[r2SCAN+rVV10//rev-vdW-DF2] surface step Mo(CH₂CHCH₂)₂* + O* → Mo(CH₂CHCH₂)(CH₂CHCH)* + OH* on the (110) face of molybdenum (remark: this method puts whole depositions too far uphill): reaction energy with each species adsorbed separately = 1.13 eV
[ωB97M-V//r2SCAN+rVV10] β-Si₃N₄(0001) with surface group densities of 6.0 nm⁻² (OH) and 6.0 nm⁻² (NH), reaction N-H* + butanal → N-(butanal·H)*, slab cell with a surface area of 1.50 nm² (remark: not checked against measurements; the slab has a lower form): reaction energy to the adsorbed products relative to the separated reactants (annealed surface) = 0.74 eV
[rev-vdW-DF2//r2SCAN+rVV10] methylated amorphous SiO₂ with 2.8 Si-CH₃/nm² and 1.4 OH/nm² (model of SiOCH), reaction aniline → NHPh* + H* (by N-H scission, opening one of the surface's Si-O bonds), slab cell with a surface area of 1.45 nm² (remark: not checked against measurements; one patch of a glass that a learned potential made; the slab may have a lower form): ΔE_rxn (separated reactants → adsorbed products) = -0.33 eV
[rev-vdW-DF2//r2SCAN+rVV10] Si(111) whose top-layer Si atoms each carry one H, etch step (*Si)SiF3 + HF(g) + H2O(g) → *SiH + H2O(g) + SiF4(g) (HF breaking the last Si-Si back bond, with H2O as the proton's relay; once the site has reacted with 2 HF), A = 1.15 nm² per surface cell (remark: not checked against measurements; the product probably lies well above its usual form): overall reaction energy, separated reactants to separated products = -0.89 eV
[rev-vdW-DF2//r2SCAN+rVV10] Ru(0001) clean surface, reaction AlMe2* → AlMe* + Me* (further dissociation; following AlMe3 → AlMe2* + Me*; the grafted Al is bonded to three Ru of the surface), lateral cell area of 1.01 nm² (remark: not checked against measurements; a ligand had already left the adsorbed group, unlike in the equation; the starting fragment isn't quite the equation's; the surface rearranged as it relaxed): reaction energy into the product at the optimal site identified = 0.36 eV
[optB88-vdW//rev-vdW-DF2] the reaction N2H4* → 2 NH2* on Rh(211) (remark: not checked against measurements): reaction energy with each species adsorbed separately = -2.12 eV
[rev-vdW-DF2//r2SCAN+rVV10] Ge(100)-2×1:H, with a single H on every dimer atom, reaction SiH3Me → SiH2Me* + H* (SiH3Me = methylsilane), slab cell with a surface area of 1.28 nm² (remark: not checked against measurements): ΔE_rxn (separated reactants → adsorbed products) = -0.13 eV
[r2SCAN+rVV10//rev-vdW-DF2] the reaction Al(EtCp)(CH3)* → Al(EtCp)* + CH3* on Al/Ir-terminated IrAl(110) (remark: this method puts whole depositions too far uphill): reaction energy with each species adsorbed separately = 0.52 eV
[rev-vdW-DF2] reaction Ta(Cp)* → Ta* + (Cp)* on Al-terminated Al3Ta(110) (remark: this method puts whole depositions too far uphill): reaction energy with each species adsorbed separately = 2.09 eV
[RPBE//rev-vdW-DF2] elementary step RhCl₃* + H* → RhCl₂* + HCl* on Al/Rh-terminated RhAl(110) (remark: this method puts whole depositions too far uphill): reaction energy with each species adsorbed separately = 0.20 eV
[r2SCAN+rVV10//rev-vdW-DF2] dissociation of adsorbed SiCl₄ into SiCl₃* and Cl* on Si-terminated C54 TiSi₂(111) (remark: not checked against measurements): reaction energy with each species adsorbed separately = -0.60 eV
[RPBE//rev-vdW-DF2] dissociation of adsorbed IrHF₅ into adsorbed IrF₅ and H on Ir(111) (remark: this method puts whole depositions too far uphill): reaction energy with each species adsorbed separately = -0.29 eV